## H/Si(001)-(2×1), reaction H* + H* → H2(g) (recombinative desorption) at the two atoms of one dimer (Si-H and Si-H), 2.36 nm² supercell
transition-state theory on HSE06-D3(BJ)//r²SCAN+rVV10 with a CCSD(T) cluster correction results
remark: r2SCAN+rVV10 missed its lab check on barriers
log10 of the rate constant of crossing the barrier in s⁻¹ (400 °C): -7.7
log10 of the rate constant of crossing the barrier in s⁻¹ (600 °C): -2.8
log10 of the rate constant of crossing the barrier in s⁻¹ (800 °C): 0.2
log10 of the rate constant of crossing the barrier in s⁻¹ (1000 °C): 2.3